Computed values

Formula  Space group  Case  Method  Remark  Result
Al1 O4 V1  F-43m, #216  -  RPA@r2SCAN  -  formation energy -2.68 eV/atom
Ag2 Sr1 Zn3  P6/mmm, #191  on the lattice of SrAu3Ag2  DFT-r2SCAN  -  resistivity times mean free path, ρλ (along c) 11.06 10⁻¹⁶ Ω m²
Cu1 Ni1 W2  P4/mmm, #123  -  DFT (LDA)  -  density of states within about 0.2 eV of the Fermi level 0.946 states/eV per atom; mean Fermi velocity 3.510 10⁵ m/s
MgPd2Al  P4/mmm  -  DFT-HSE06  -  calculated band gap 0.00 eV
LaIrGe3  I4mm  -  optB88-vdW  -  density of states within about 0.2 eV of the Fermi level 0.292 states/eV per atom
Ga1 H6 Y1  R-3m, #166  +2% biaxial strain in the (0001) plane, other dimensions held  HISS  -  lowest optical phonon at the zone centre (negative if imaginary) -721.0 cm⁻¹
Cr1 Fe1 V4  P4/mmm, #123  -  DFT-PBEsol  -  volume 12.0 Å³/atom
K2Li4BiSb  Pmm2  -  DFT-PBEsol  -  lowest optical phonon at the zone centre (negative if imaginary) 63.75 cm⁻¹
Ga1 Ge1 Ru2  P4/mmm, #123  -  DFT-PBEsol  -  elastic Debye temperature 396.4 K
CsRbK2I4  P2/m  at 2 GPa  B1WC  -  calculated band gap 5.08 eV
Ba6NaCd2In3  Immm  -  HISS+SOC  -  density of states within about 0.4 eV of the Fermi level 0.704 states/eV per atom
N2 P1 Rb1  Fd-3m, #227  -  DFT-PBEsol  doubtful: two programs disagree under PBEsol  lowest optical phonon at the zone centre (negative if imaginary) -115.6 cm⁻¹